- monoclinic hafnium oxide, (Ti_Hf–H_i) defect complex: HSE06 hybrid DFT spin magnetic moment in the +1 charge state 0 μB, spin magnetic moment in the 0 charge state 1 μB, spin magnetic moment in the -2 charge state 1 μB, spin magnetic moment in the -3 charge state 2 μB
- tetragonal Co2CaGe2 in No. 139, (101) face, Ge termination above Co: r2SCAN meta-GGA mean of the two principal surface stresses (tension positive) 0.2 N/m